Computed values

formula  symmetry  system  theory  result
monoclinic BiSn2Sb3Te8  #6  free-standing 2D crystal, 1 ML  PBE0@PBE  calculated bandgap 1.38 eV
rhombohedral MgZnSn2O6 (magnesium zinc tin oxide)  #146  -  DFT-PBEsol  formation energy from the elements -1.87 eV atom⁻¹
monoclinic intermetallic In6Al(100) surface  #12  17.5 Å thick layer  rev-vdW-DF2  calculated bandgap 0.00 eV
PaPt3  P63/mmc  -  DFT-PBEsol  density of states N(E) averaged over approximately E_F ± 0.4 eV 0.564 states/eV per atom
YB2  -  (11-20) film, about 10 Å thick, with Zr for the outermost Y  DFT-PBEsol  average nearest-neighbor distance 2.041 angstrom; vertical distance between the top and bottom atoms 8.030 angstrom; separation between a replacement atom and the closest atom in the rest of the thin film 2.598 angstrom
FeNiB2 (iron nickel boride)  -  (010)-oriented film, around 7 Å in thickness, indices relative to the ordered structure's axes  PBE+rVV10L  magnetization M 0.31 μB per atom
orthorhombic GaTeCl  #58  free-standing 2D crystal, 2L  HSE06@PBE  calculated bandgap 2.94 eV
monoclinic NaOH(010) surface  #11  8.4 Å thick layer  HSE06@PBE  ionization energy 5.68 eV